DFT results

1. FrNa2Cu3P2 (space group R-3m): PET-MAD-S 1.6 (machine-learned potential) bulk modulus B 31 GPa
2. Ca3 Cu1 In3 Si2 (space group P6̄2m): PBEsol bulk modulus B 60 GPa